{"formula": "TaSi2", "sg": "P6222", "case": "interstitial O, under 1 bar each of H2O and H2, if no compound forms", "xc": "RPBE on rescaled r²SCAN geometries", "remark": "not checked against measurements", "log10 of the solubility in O atoms per host atom (100 °C)": -37.2, "log10 of the solubility in O atoms per host atom (400 °C)": -21.5, "log10 of the solubility in O atoms per host atom (800 °C)": -14.1}
{"formula": "hexafluorobutadiene adsorbed on hydroxylated wurtzite ZnO(0001), with 5.6 bridging OH per nm²", "case": "coverage 0.92 per nm², intact", "xc": "HSE06-D3//r²SCAN+rVV10", "remark": "not checked against measurements; the slab has an unscreened polarization field; a bond of the surface opens", "adsorption energy (negative if bound) [eV]": -2.51}
{"formula": "α-germanium selenide", "sg": "Pnma, orthorhombic", "case": "Bi_Se defect", "xc": "r²SCAN+rVV10 with HSE06 band edges", "remark": "such peaks were too low in GaN; this method missed its lab check on levels", "emission peak if radiative (electron capture at charge 0) [eV]": 0.91}
{"formula": "oxygen vacancy near the Si4O5N2/Si(001) interface", "case": "4.7 Å from interface 1 on the amorphous Si4O5N2 side", "xc": "TASK", "remark": "one site in one model; the defect moves or rebonds away from this site; its rebonding leaves an atom further out short of a bond; the same calculation in HSE06 missed its lab check", "transition level above valence band of Si (+1/0) [eV]": 0.10}
{"formula": "OH-covered a-Ta2O5 with 4.7 OH nm⁻²", "case": "reaction O-H* + O-AlMeCl* → (O)2AlCl* + CH4 (later ligand exchange; following O-H* + AlMe2Cl → O-AlMeCl* + CH4; the grafted Al is bonded to one O and two OH of the surface), surface supercell of 1.27 nm²", "xc": "rev-vdW-DF2//r²SCAN+rVV10", "remark": "not checked against measurements; one patch of a glass that a learned potential made", "reaction energy (to the separated products) [eV]": -0.30, "reaction energy (to the separated products, at the best site found) [eV]": -0.55, "reaction energy (to the adsorbed products, before desorption) [eV]": -0.47, "desorption energy of the gaseous product [eV]": 0.17}
{"formula": "the reaction CoF* → Co* + F* on Co/Si-terminated CoSi2(110)", "xc": "harmonic transition-state theory on r²SCAN+rVV10//rev-vdW-DF2", "remark": "the same calculation in rev-vdW-DF2 missed its lab check on barriers", "log10 of the forward rate constant in s⁻¹ (200 °C)": 3.3, "log10 of the forward rate constant in s⁻¹ (300 °C)": 4.8, "log10 of the forward rate constant in s⁻¹ (400 °C)": 5.9, "log10 of the backward rate constant in s⁻¹ (300 °C, per site at unit coverages)": -12.4}
{"formula": "YAG (YAG)", "case": "Ag_i defect", "xc": "HSE", "remark": "this charge state isn't settled", "distance from the Ag atom to its nearest neighbour, O (charge +4) [Å]": 1.90, "distance from the Ag atom to its nearest neighbour, O (charge +3) [Å]": 1.86, "distance from the Ag atom to its nearest neighbour, O (charge +2) [Å]": 1.93, "distance from the Ag atom to its nearest neighbour, O (charge +1) [Å]": 2.01}
{"formula": "aqueous cleavage of the Si-Si bond of SiF-Si under the dimer of a nine-atom cage cut from Si(100) and capped with H (a cluster model of silicon) by water", "case": "competing associative path, not the lowest found, 3 extra explicit waters, pure water", "xc": "ωB97M-V/C-PCM//B3LYP-D4", "remark": "this method missed its lab check; rough, as a constrained structure stands in for a saddle", "Gibbs energy barrier at 25 °C (largest rise from the reactants or any minimum reached first) [kJ/mol]": 112.3}
{"formula": "ordered Ga0.75Al0.25P", "sg": "P-43m, cubic", "case": "K_i defect, atomically ordered alloy, each species in equilibrium with its pure elemental phase", "xc": "rev-vdW-DF2 with HSE06 band edges", "remark": "a lower state may be missing; not checked against measurements", "formation energy with Fermi level in mid gap [eV]": 3.37, "most stable charge with Fermi level in mid gap [e]": 1}
{"formula": "bilayer α-In2Se3-type Al2Te3 with neither fourfold side at the interface, sliding from AbBcA BaCcB to AbBcA CbAaC stacking", "case": "sites labeled bottom to top, uppercase for anions and lowercase for cations", "xc": "HSE06-D3(BJ) on r²SCAN+rVV10 geometries", "remark": "not checked against measurements", "change in the electrostatic potential step (vacuum above minus below) [mV]": -73.3, "switchable 2D polarization (half the magnitude of the change in the vertical dipole per area) [pC/m]": 0.324}
{"formula": "aqueous conversion of [Ce(C3H2O4)2(H2O)4]⁻ (square antiprismatic, doublet, ligand bound by 4 carboxyl O) to [Ce(C3H2O4)2(H2O)3]⁻ (pentagonal bipyramidal, doublet, ligand bound by 4 carboxyl O)", "case": "balanced by liquid water; ligand, in any protonation state: malonate", "xc": "LC-ωPBE-D3(BJ)/SMD//B3LYP-D4 with no outer waters", "remark": "not checked against measurements", "standard Gibbs energy change at 25 °C [kJ/mol]": -1.2}
{"formula": "anatase TiO2", "sg": "I41/amd", "case": "Co on Ti's site, net spin 3 μB at charge +2 and 2 μB at charge +1, in a metastable form at charge +2", "xc": "r²SCAN", "remark": "the same atoms are lower as another defect; from an extrapolated curve; such values missed their lab check", "relaxation energy (charge +2, from the geometry of charge +1) [eV]": 0.59, "Huang Rhys factor (charge +2, from the geometry of charge +1)": 13}
{"formula": "germanium-I", "case": "C_Ge–N_Ge center, at the measured lattice, charge -2, spin 1/2, about C1 symmetry, nucleus: Ge with 4 Ge at 2.45 to 2.53 Å, 2.53 Å from the atom with the most spin", "xc": "DD-PBE0 on HSE06 geometries", "remark": "probably depends on the cell's size", "net spin on the atom (in its Voronoi cell) [electrons]": 0.059}
{"formula": "Ta2AlC", "sg": "P63/mmc, hexagonal", "case": "Si_Al defect", "xc": "PBEsol on r²SCAN geometries", "remark": "not checked against measurements", "solution energy (against bulk Si and bulk Al) [eV]": 0.04}
{"formula": "reaction SiH3N(CH3)2* → SiH2N(CH3)2* + H* on Si-terminated PtSi(011) (axes b < a < c) precovered with 3.8 N(CH3)2 per nm²", "case": "A = 1.58 nm²", "xc": "r²SCAN+rVV10//rev-vdW-DF2", "remark": "the same calculation in rev-vdW-DF2 missed its lab check on clean surfaces' barriers; any barrier to entering the layer is left out", "energy of the transition state relative to the gas-phase reactant [eV]": -0.46}
{"formula": "bond-breaking step CH3OH* → CH2OH* + hydrogen adatom on iridium (211) with a preadsorbed CH2CHCH2 density of 1.8 nm⁻²", "case": "A = 1.09 nm²", "xc": "rev-vdW-DF2", "remark": "this method missed its lab check on clean surfaces' barriers; any barrier to entering the layer is left out", "energy of the transition state relative to the gas-phase reactant [eV]": -0.23}